First-principles data

AuCo<sub>3</sub>Ca<sub>2</sub> [No. 166], -1% biaxial strain in the (10-10) plane
functional: HSE06
net spin moment: 0.7 μ_B/atom